When Hf2TaS4Se2 (C2/m) is calculated with r2SCAN+SOC (remark: doubtful: it includes the strain energy of another functional's geometry), the ΔE_f is -1.48 eV/atom.